{"formula": "orthorhombic TiMnPt2", "sg": "Pmmm", "xc": "r²SCAN", "volume [Å³ per atom]": 14.9}